First-principles data

Ir adatom on Ir(111), 1.5% biaxial compression
functional: r2SCAN+rVV10
d_TS(ad–Ir), shortest, lowest-barrier hop: 2.41 Å
height above the topmost atom of the clean surface at the saddle point of the lowest-barrier hop: 1.97 Å
atoms-in-molecules (AIM) charge at the saddle point of the minimum-barrier hop: -0.03 e
size of the adatom's Hirshfeld spin moment at the activated state of the easiest hop: 1.21 μB